Simulation summary

| crystal | symmetry | case | theory | remark | result | experiment |
|---|---|---|---|---|---|---|
| In2AlGaS3Se | - | sheet | r2SCAN | - | formation energy from the elements -0.77 eV atom⁻¹ | - |
| alpha-Gd2S3(001) slab | - | 7.5 Å film | TM | - | calculated electronic band gap 1.57 eV | bulk Gd2S3 (phase not stated): band gap = 2.55 eV |
| ScZr5N6 | C2/m | - | v2-sregTM | - | calculated electronic band gap 0.00 eV | - |
| Pb2GeBr6 | P-31m | neutral Ar interstitial, 27-atom cell | PBE0 | - | calculated largest eigenvalue gap in the neighborhood of the Fermi level 3.907 eV; calculated energy separation between the highest filled and lowest empty states 3.907 eV | - |
| BaZnCr2O8 | R-3 | neutral Ba vacancy, 48-atom cell, from the pure elements | r2SCAN+rVV10 | - | formation enthalpy 11.95 eV | - |
| Y2Co2Ga | Cmmm | - | r2SCAN | doubtful | formation energy from the elements -0.33 eV atom⁻¹ | - |
| L10 CoPt | P4/mmm | Mn on the Co site, 25% Mn | PBEsol+DMFT | - | maximum long-time d-shell magnetic moment in the paramagnetic phase 3.787 μ_B; largest instantaneous d-shell magnetic moment 3.921 μ_B | - |
| BaPt2Au3 | P6/mmm | - | PBEsol | - | bulk modulus 130 GPa | - |
| FePd2Ni5 | I4/mmm | - | PBEsol | - | cell volume per atom 11.6 Å³ per atom | - |
| IrCo2AgAl4(11-20) slab | R-3m | 10.4 Å film | r2SCAN | - | surface energy γ 1.59 J/m^2 | - |
| cotunnite-type MnF2 | Pnma | - | BLYP | not the ground state | largest single-site spin moment (m_max) 4.636 μ_B | MnF2 (rutile, P42/mnm): ordered moment = 5 μB (for Mn) |
| FeCu8 | I4/mmm | - | r2SCAN | not the ground state | D(E) averaged from about 0.2 eV below to about 0.2 eV above E_F 0.523 states/eV per atom; spin polarization near the Fermi level -45.01 %; largest single-site spin moment (m_max) 3.100 μ_B | - |